Simulation summary

MnCrRuO6 (P42nm), element: Ru; PBEsol+U+V (U and V by linear response); DFT+U+V bandgap E<sub>g</sub> (PBEsol functional) 0.43 eV